At the transition-state theory on rev-vdW-DF2//r²SCAN+rVV10 level, the reaction Co(CO)3(NO) → Co(CO)3* + NO* at a full inhibitor layer of (dimethylamino)trimethylsilane (bound by SiMe3(NMe2) → SiC5H14N* + ½ H2; 1.9 per nm²) on pristine Ru(0001) (1.57 nm² slab cell, gas phase at 10 Pa) (remark: not checked against measurements; from a constrained structure, not a true saddle; the inhibitors move aside, over an unknown barrier; the rate leaves out the wait in a deeper state, so may be far too fast; the top may be a constrained point on the way into the layer; with estimated vibrations) shows a log10 of the net rate per site in s⁻¹ at 150 °C, for this reaction in the absence of competing ones of -8.9, a log10 of the net rate per site in s⁻¹ at 250 °C, for this reaction in the absence of competing ones of -7.4 and a log10 of the net rate per site in s⁻¹ at 350 °C, for this reaction in the absence of competing ones of -6.3.